Task: estimate the PBE0-D3(BJ)//ωB97X-D3(BJ) result for the reaction CHF2CF2(g) + e⁻ → C2HF3(g) + F⁻(g) (parent molecule: 1,1,2,2-tetrafluoroethyl radical) (remark: not checked against measurements).
Answer: thermochemical threshold energy at 0 K -0.61 eV

Task: estimate the ωB97M-V//ωB97X-D3(BJ) result for the gas-phase dissociative ionization e⁻ + HMe-amd → CH3NCCH3⁺ + NHMe + 2 e⁻ (parent molecule: N,N'-dimethylacetamidine).
Answer: thermochemical threshold energy at 0 K 9.45 eV

Q: What does PBE0-D3(BJ)//ωB97X-D3(BJ) give for the gas-phase dissociative ionization e⁻ + ZnMe(tBu) → Zn(tBu)⁺ + CH3 + 2 e⁻ (remark: not checked against measurements)?
A: The thermochemical threshold energy at 0 K is 9.40 eV.

Q: What does ωB97M-V//ωB97X-D3(BJ) give for the gas-phase dissociative ionization e⁻ + Co(SiH3)(CO)3 → Co(CO)3⁺ + SiH3 + 2 e⁻ (remark: not checked against measurements; far from the other functionals; the double hybrid and the other functionals disagree)?
A: The thermochemical threshold energy at 0 K is 8.85 eV.

Q: What does ωB97M-V//ωB97X-D3(BJ) give for dissociative electron ionisation of an isolated C2H5 molecule into CH3⁺, neutral CH2 and 2 outgoing electrons (parent molecule: ethyl radical) (remark: not checked against measurements)?
A: The thermochemical threshold energy at 0 K is 14.01 eV.

Task: estimate the CCSD(T)//ωB97X-D3(BJ) result for the MoOClI⁺ + O + 2e⁻ channel in electron ionization of gaseous MoO2ClI (remark: not checked against measurements; some of this molecule's thresholds have a large triples correction).
Answer: thermochemical threshold energy at 0 K 14.97 eV

Q: What does ωB97M-V//ωB97X-D3(BJ) give for the gas-phase dissociative ionization e⁻ + AlH(vinyl) → Al(vinyl)⁺ + H + 2 e⁻ (remark: not checked against measurements)?
A: The thermochemical threshold energy at 0 K is 9.63 eV.

Q: What does r2SCAN-D4//ωB97X-D3(BJ) give for dissociative electron ionisation of an isolated SnCl3(NC4H8) molecule into SnCl3⁺, neutral NC4H8 and 2 outgoing electrons (ligand: pyrrolidino) (remark: not checked against measurements)?
A: The thermochemical threshold energy at 0 K is 10.92 eV.

Task: estimate the ωB97M-V//ωB97X-D3(BJ) result for the gas-phase ion-pair formation e⁻ + Si(OH)(OEt)3 → Si(OH)(OEt)2⁺ + OEt⁻ + e⁻ (remark: not checked against measurements).
Answer: thermochemical threshold energy at 0 K 9.73 eV

Q: What does PBE0-D3(BJ)//ωB97X-D3(BJ) give for the gas-phase dissociative electron attachment e⁻ + EtCOOH → CH2C(O)OH + CH3⁻ (parent molecule: propionic acid) (remark: not checked against measurements)?
A: The thermochemical threshold energy at 0 K is 3.66 eV.

Task: estimate the B2GP-PLYP-D3(BJ)//ωB97X-D3(BJ) result for the gas-phase electron-impact dissociative ionization MoFCl + e⁻ → Cl⁺ + MoF + 2e⁻ (remark: not checked against measurements).
Answer: thermochemical threshold energy at 0 K 16.99 eV

Q: What does CCSD(T)//ωB97X-D3(BJ) give for the gas-phase dissociative ionization e⁻ + Si(NHMe) → Si⁺ + NHMe + 2 e⁻ (remark: not checked against measurements)?
A: The thermochemical threshold energy at 0 K is 12.27 eV.